First-principles data

| crystal | space group | system | theory | remark | result |
|---|---|---|---|---|---|
| tetragonal AsBaNb | P4/nmm | neutral interstitial O atom (O_i), 24-atom supercell | PBEsol | - | mean density of states in a window of roughly ±0.4 eV centred on EF 0.446 states/eV per atom |
| orthorhombic Mo3ReS4Se4 | Pmm2 | neutral missing Se atom (v_Se) (next to 3 Mo), vs. pure elements, 24 atoms/cell | rVV10 | - | defect formation energy 2.7 eV |
| monoclinic BGaInP3(0 1 0) surface | Cm | thickness t = 9.1 Å | HSE06 | - | surface energy per unit area 0.6 J/m2 |
| tetragonal BaLi2SiTe4(1 0 0) surface | I-42m | thickness t = 11.2 Å | HSE06 | - | average distance from each atom to its closest neighbor 2.703 angstrom; film thickness (nucleus to nucleus) 10.73 angstrom; smallest interatomic separation 2.491 angstrom |
| triclinic Ga2In3P4Sb | P1 | neutral native Ga interstitial (Ga_i), vs. pure elements, 40 atoms/cell | PBEsol | doubtful | defect formation energy 2.1 eV |
| tetragonal CoNiZr4(1 0 0) surface | I422 | thickness t = 6.3 Å | r2SCAN | - | mean density of states in a window of roughly ±0.2 eV centred on EF 1.225 states/eV per atom |
| Li4IrO4 | I4/m | (110) surface, 10.1 Å film | r2SCAN | not the ground state; doubtful: two programs disagree under PBEsol | highest spin magnetic moment among all atomic sites 1.446 μB |
| HgGa4P4Se | R3m | - | HISS+SOC | - | computed band gap 1.9 eV |
| MgRh4Zn2Ge | P4/mmm | neutral Ge vacancy, 32-atom cell | HSE06 | - | mean density of states in a window of roughly ±0.4 eV centred on EF 0.327 states/eV per atom |
| monoclinic FeNi8Pt2(1 0 0) surface | C2/m | thickness t = 6.2 Å | PBEsol | - | mean density of states in a window of roughly ±0.2 eV centred on EF 1.101 states/eV per atom; spin polarization near EF -65.81 %; highest spin magnetic moment among all atomic sites 2.809 μB |
| Fe8Pt | I4/mmm | (100) surface, 4.3 Å film | r2SCAN | - | total magnetic moment per atom 2.7 Bohr magnetons per atom |
| monoclinic In4S2Se3 | C2/m | - | BEEF-vdW | doubtful: it includes the strain energy of another functional's geometry | heat of formation -0.5 eV atom⁻¹ |
| CaCr2B6 | Immm | Fe substituting for Cr, 1 in 6 | PBEsol | - | spin polarization near EF -0.06 %; net spin magnetization integrated over the cell 0.240 μB; highest spin magnetic moment among all atomic sites 0.146 μB |
| rhombohedral Nb3PdS6 | R-3 | - | PBEsol | - | V/N 18 Å3/atom |
| hexagonal Au2Sn3(0001) surface | P63/mmc | thickness t = 6.6 Å | r2SCAN+rVV10 | doubtful: it includes the strain energy of another functional's geometry | surface energy per unit area 0.7 J/m2 |
| orthorhombic AgCuNiSn | Ama2 | - | SevenNet-l3i5 (machine-learned potential) | - | V/N 16 Å3/atom |
| tetragonal Hg4MgSTe4(1 0 0) surface | I-4m2 | thickness t = 6.8 Å | N12-SX | - | ionization potential (IP) 5.2 eV |
| monoclinic S5TeZn6 | C2 | neutral missing S atom (v_S) (site 3 of 3), vs. pure elements, 36 atoms/cell | r2SCAN | - | defect formation energy 3.7 eV |
| Cd2Sn3ZnO6 | Cm | neutral F interstitial, 24-atom cell | r2SCAN+rVV10 | - | computed largest energy gap near the Fermi level 0.654 eV; computed energy gap between occupied and unoccupied states 0.000 eV |
| cubic Cs2H6Pd | Fm-3m | - | HSE06 | - | polycrystalline longitudinal sound velocity 2.401 km s⁻¹; vt (polycrystal) 1.269 km s⁻¹; Debye temperature (elastic) 154.2 K |
| rhombohedral AgI5Na4(11-20) surface | R-3m | thickness t = 4.5 Å | r2SCAN-L | - | electron affinity χ 2.3 eV |
| rhombohedral La2SbSe(11-20) surface | R-3m | thickness t = 6.6 Å | vdW-DF-cx | - | mean density of states in a window of roughly ±0.2 eV centred on EF 0.457 states/eV per atom |
| hexagonal B2CaPt6(10-11) surface | P6/mmm | thickness t = 14.4 Å | r2SCAN | - | mean density of states in a window of roughly ±0.2 eV centred on EF 0.377 states/eV per atom |
| NiTa2F12 | P-1 | sheet, 2 layers | LDA+U | - | electron affinity χ 5.1 eV |